Simulation summary

Compound, Space group, System, Functional, Remark, Result
orthorhombic Sc2TiRu3Si3, No. 38, -, GGA-PBEsol, -, lowest optical phonon at the zone centre (negative if imaginary) 150.0 cm⁻¹
monoclinic TaV3B4, No. 8, -, GGA-PBEsol, -, volume 9.5 Å³/atom
Hf2Zr2S5Te3, Pm, -, r2SCAN+D3(BJ), -, volume 26.1 Å³/atom
triclinic ordered Al0.3In0.1Ga0.6P, No. 1, -, MACE-MPA-0+D3(BJ) (machine-learned potential), -, volume 20.8 Å³/atom
monoclinic TaW2MoAs6, No. 8, -, r²SCAN, -, lattice constant a 13.32 Å; lattice constant b 3.341 Å; lattice constant c 9.638 Å
rhombohedral CaBi2RuO6, No. 146, -, PBEsol+DMFT, -, largest lasting moment of a d shell in the paramagnet 1.707 μB; largest instantaneous moment of a d shell 2.046 μB
Al2BAs3, Imm2, "(010) surface, 22.8 Å film", HSE, -, electron affinity 3.75 eV
Ru4CuAl5, -, "(110)-oriented film, ~9 Å thick ({310} of the parent cubic lattice), outermost Ru replaced by Ni", GGA-PBEsol, -, work function 4.37 eV
rhombohedral Ta2AlC, No. 160, "(11-20) face, 4.6 Å slab", r²SCAN, -, density of states within about 0.2 eV of the Fermi level 0.486 states/eV per atom
orthorhombic Ni3Sn2Bi, No. 63, -, SevenNet-l3i5 (machine-learned potential), -, volume 18.2 Å³/atom
beta-Y2Si2O7, C2/m, "Sc substituting for Y, 1 in 6", PET-OMat-S (machine-learned potential), -, substitution energy 0.48 eV
orthorhombic Ti6SnPb, No. 38, -, SOGGA11, -, density of states within about 0.4 eV of the Fermi level 1.216 states/eV per atom
tetragonal MnNi2Cu, No. 139, "(100) face, 7.2 Å slab", HSEsol, -, density of states within about 0.2 eV of the Fermi level 0.289 states/eV per atom; spin polarisation near the Fermi level -36.98 %; largest spin moment on one atom 4.243 μB
Nb2VSi2, P4/mbm, "neutral Nb vacancy, 30-atom cell", r2SCAN+SOC, -, density of states within about 0.4 eV of the Fermi level 0.552 states/eV per atom
monoclinic NbSnPt2S8, No. 12, "neutral Pt on the S site (Pt(S)) (site 2 of 4), 24-atom cell, chemical potentials of the pure elements", SevenNet-0 (machine-learned potential), doubtful: it includes the strain energy of another functional's geometry, defect formation energy 0.56 eV
cubic ScHfIrPd, No. 216, "(110) face, 6.9 Å slab", HSE, -, density of states within about 0.2 eV of the Fermi level 0.594 states/eV per atom